Computed values

- Pd7Hg [Fm-3m, no. 225]: GFN1-xTB (tight binding) frequency of the lowest Γ-point optical mode (negative values denote imaginary frequencies) 54.88 1/cm
- MoNbCN [P2_1/m, no. 11]: PBEsol Debye temperature from elastic constants 611.2 K
- Ta2TiFe3Co3Si3 [Imm2, no. 44]: r²SCAN volumetric mass density 9.595 g/cm3, ⟨d_NN⟩ 2.488 Å, a-axis lattice constant 4.090 Å, b lattice parameter 12.27 Å, cell parameter along the c axis 5.783 Å, average distance between Ti and its 8 nearest neighbours 2.493 Å
- Hf4Nb4MgIn [Cmmm, no. 65]: HSE06 density of states N(E) averaged over approximately E_F ± 0.2 eV 0.719 states/eV per atom
- PdNiF6 [R-3, no. 148], +0.75% [0001]/[11-20] shear strain: r²SCANh magnetic moment per atom 0.2 Bohr magnetons per atom [experiment: unstrained PdNiF6 (LiSbF6 type, R-3): saturation moment per atom = 0.177 μB (4.2 K, magnetization vs 1/H)]
- GaS [R-3m, no. 166], +2.25% [11-20]/[0001] shear strain: r²SCAN+D3(BJ) strain energy per atom 0.357 meV atom⁻¹, shear stress σ_s 0.233 GPa
- PbSnO3 [R-3, no. 148]: PBEsol formation energy -1.5 eV per atom
- MgPt6Pd [Fm-3m, no. 225]: EAM (force field) arithmetic mean of the Voigt and Reuss shear moduli 60.04 GPa, Young's modulus (Voigt–Reuss–Hill average) 167.0 GPa, C11 307.5 GPa, C12 228.3 GPa, C44 79.37 GPa, Poisson's ratio (Voigt–Reuss–Hill average) 0.391
- Sc2HfN3 [I4/mmm, no. 139]: SevenNet-l3i5 (machine-learned potential) (remark: without LO-TO splitting) top zone-centre optical mode 544 1/cm
- ZnCdAt4 [P222_1, no. 17], +1.8% [010]/[001] shear strain: HSEsol calculated smallest direct gap 2.586 eV
- Ag3VSe4 [P-43m, no. 215]: PET-MAD-S 1.6+D3(BJ) (machine-learned potential) arithmetic mean of the Voigt and Reuss shear moduli 10.44 GPa, Young's modulus (Voigt–Reuss–Hill average) 26.91 GPa, C11 42.75 GPa, C12 10.48 GPa, C44 7.74 GPa, Poisson's ratio (Voigt–Reuss–Hill average) 0.289
- K3Mg2BiO6 [C2/m, no. 12]: HSE06 formation energy -1.7 eV per atom